DFT results

m-HfO₂ (110) slab in vacuum (P21/c, 8 cation layers), 2 N substituted for 3 O, 1× per 38 Å² surface cell on each side by r2SCAN+rVV10 (remark: not checked against measurements) -> mean bond length of N bound to 4 cations (inside the film) 2.15 Å, mean Bader charge of N bound to 4 cations (inside the film) -1.75 e
low-density a-InGaZnO₄ model with ρ = 4.75 g·cm⁻³, O atom (bonded to 1 In and 2 Ga; 3.52 Å from the defect) at an O vacancy holding one H (charge +1; as H on metal; the missing O was bonded to 2 In and 1 Ga; nearest metals Ga at 1.9 Å, In at 2.4 Å, In at 2.9 Å, Zn at 3.3 Å and Zn at 4.0 Å) by DFT-r2SCAN (remark: not checked against measurements; a learned potential made the glass; without the cell's charged background, about 0.2 eV higher per unit of positive charge; with the core hole its sign may differ) -> O 1s XPS binding energy shift (initial-state approximation) referenced to the mean of all O sites in the defect-free film 0.50 eV, initial-state contribution to the O 1s binding energy shift, referenced to the same atom with no defect present -0.06 eV
In-Ga-Zn oxide (amorphous, 2:2:1 metal atomic ratio), Zn atom (bonded to 5 O; 3.65 Å from the defect) at interstitial H (charge +1; as a hydroxyl; nearest metals Ga at 2.4 Å, Ga at 2.4 Å, In at 2.9 Å, In at 3.1 Å and Ga at 3.1 Å) by HSE06 on r2SCAN geometries (remark: such values missed their lab check; a learned potential made the glass) -> electric quadrupole interaction constant C_Q(⁶⁷Zn) 22.0 MHz
α-quartz SiO2 in P3221, C on O's site next to interstitial F, charge 0, spin 1/2, about C1 symmetry, nucleus: O with 2 Si at 1.61 to 1.62 Å, 3.47 Å from the atom with the most spin by DFT-HSE06 -> a_iso(¹⁷O) -1.99 MHz, anisotropic ¹⁷O hyperfine coupling constant b (A∥ = a + 2b) -0.56 MHz, electric quadrupole interaction constant eQV_zz/h of O-17 -5.44 MHz, η_Q 0.22, Voronoi spin population of the atom 0.006 electrons, PAW-sphere p spin population of the atom 0.002 electrons
Al grown pseudomorphically on the clean (100) surface of cubic TaN, 3 ML coverage by r2SCAN+rVV10 (remark: includes a change of the substrate itself; a form with a torn or sheared substrate is lower; a soft, vacancy-free slab, unlike the real crystal; the slab's layers can slide, which moves energies by 0.2 eV) -> electronic work function (EWF) 4.06 eV, closest film–substrate contact to N, first film layer 2.16 Å, net atomic charge from Bader analysis, per first-layer atom 0.82 e, magnitude of the Hirshfeld spin population N↑ − N↓ per atom in the top layer 0.00 Bohr magnetons
cubic Si (silicon) in Fd-3m, cubic, PKA on the Si sublattice, 144-atom cell, T = 0 K, struck atom bound to 4 Si atoms, initial momentum tilted about 3° from [-3-1-1] and 57° from the direction of a bonding partner, Si atom 4.5 Å forward along the recoil axis at a lateral offset of 0.2 Å by r2SCAN molecular dynamics (remark: not checked against measurements; may be too low, as the damage wasn't relaxed; from the kinematics of one head-on collision with a free atom) -> minimum incident H ion energy to transfer the threshold displacement energy (any surviving defect) 161 eV, minimum incident He ion energy to transfer the threshold displacement energy (any surviving defect) 49.5 eV, minimum incident B ion energy to transfer the threshold displacement energy (any surviving defect) 26.9 eV, minimum incident F ion energy to transfer the threshold displacement energy (any surviving defect) 22.4 eV, minimum incident Ar ion energy to transfer the threshold displacement energy (any surviving defect) 22.3 eV, minimum incident As ion energy to transfer the threshold displacement energy (any surviving defect) 27.2 eV
In-Ga-Zn oxide (amorphous, 10:1:1 metal atomic ratio), O atom (neighbours Ga at 1.89 Å (which has 4 O), Zn at 2.17 Å (4 O), In at 2.18 Å (5 O), In at 2.32 Å (5 O); 2.42 Å from the defect) at an O vacancy (charge +2; the missing O was bonded to 2 In, 1 Ga and 1 Zn; nearest metals Zn at 1.9 Å, In at 2.3 Å, In at 2.5 Å, Ga at 2.5 Å and Ga at 3.6 Å) by LAK on r2SCAN geometries (remark: such values missed their lab check; a learned potential made the glass) -> ¹⁷O quadrupole coupling constant (C_Q) -3.07 MHz, asymmetry parameter η of the electric field gradient tensor 0.11
single H substituting for one O in amorphous In–Ga oxide of composition In:Ga = 1:5 by DFT-r2SCAN (remark: a learned potential made the glass; not checked against measurements; leaves out levels buried in the valence band; some of its traps are shallow in r2SCAN, and may ionise in a larger cell) -> scatter (standard deviation) over sites of the occupied Kohn-Sham defect level, q = -1 0.34 eV
reaction Ru(PF3)* → Ru* + PF3* on Ru(0001) precovered with 5.9 CO per nm², supercell area of 1.02 nm² by r2SCAN+rVV10//rev-vdW-DF2 (remark: the same calculation in rev-vdW-DF2 missed its lab check on clean surfaces' barriers) -> intrinsic activation energy of the surface step, from the adsorbed reactant 0.20 eV, reverse E_a relative to isolated adsorbed products 0.34 eV
the reaction CHCHCHCHCHO* + O* → CHCCHCHCHO* + OH* on Mo(110) by optB88-vdW//rev-vdW-DF2 (remark: the same calculation in rev-vdW-DF2 missed its lab check) -> activation barrier from reactants adsorbed at infinite separation 1.76 eV
gas-phase dissociative electron attachment e⁻ + Mo(MeCp)2 → Mo(MeCp)⁻ + MeCp by r2SCAN-D4//ωB97X-D3(BJ) (remark: not checked against measurements) -> thermochemical threshold at 0 K 4.12 eV
amorphous Si₃N₄ with 4.3 NH₂ and 4.3 NH per 100 Å² of surface, reaction Hacac → acac* + H* (by O-H scission, opening one of the surface's Si-N bonds; Hacac = acetylacetone (enol)), 1.16 nm² slab cell, gas phase at 10 Pa by transition-state theory on ωB97M-V//r2SCAN+rVV10 (remark: r2SCAN+rVV10 missed its lab check on sticking probabilities; its edge-sharing tetrahedra may be unusually reactive; one patch of a glass that a learned potential made; the product can fall back, so it assumes a further step that takes 1 s; the slab has a lower form; with estimated vibrations) -> log10(net TOF / s⁻¹) at 150 °C, without competing reactions -6.0, log10(net TOF / s⁻¹) at 250 °C, without competing reactions -7.6, log10(net TOF / s⁻¹) at 350 °C, without competing reactions -8.8, log10(net TOF / s⁻¹) at 450 °C, without competing reactions -9.6
clean (100)-oriented TiN surface, surface Ti atom (bonded to 5 N, and to Cl of the adsorbate; 0.1 Å below the adsorbate-free surface's top heavy atom; one of 3 alike) beside intact adsorbed SiHCl3, surface coverage 0.86 nm⁻² by r2SCAN+rVV10 (remark: at best metastable, as a reacted form is lower) -> Ti-N bond length (min) 2.01 Å, longest Ti-N bond distance 2.26 Å, d(Ti–Cl_ads) 2.67 Å
Al(CH3)3 adsorbed on Al/Ni-terminated NiAl(110) by r2SCAN+rVV10//rev-vdW-DF2 (remark: the same calculation in rev-vdW-DF2 missed its lab check on binding energies) -> ΔG_ads (harmonic approximation, 200 °C, 10 Pa) 0.26 eV, ΔG_ads (harmonic approximation, 300 °C, 10 Pa) 0.53 eV, ΔG_ads (harmonic approximation, 400 °C, 10 Pa) 0.80 eV
bare α-Al₂O₃ (0001) substrate, F atom (bonded to Cl, and to Al of the surface) of intact adsorbed ClF3, surface coverage 0.73 nm⁻² by r2SCAN ΔSCF on r2SCAN+rVV10 geometries (remark: not checked against measurements; at best metastable, as a reacted form is lower; less sure, as electrons probably drifted into a level that the hole pulls down) -> ΔE_b(F 1s) relative to the Cl-bound F site in an isolated ClF₃ molecule (1.71 Å from its non-H neighbor) -1.02 eV, final-state (screening) part of the F 1s shift (relative to F bonded to Cl in gaseous ClF3, 1.71 Å from its heavy neighbour) -1.61 eV
wz-GaN with a cation-site Er concentration of 25%, zero pressure, one Ga₃₆Er₁₂N₄₈ SQS by DFT (LDA) (remark: not checked against measurements) -> k_t^2 8.3 %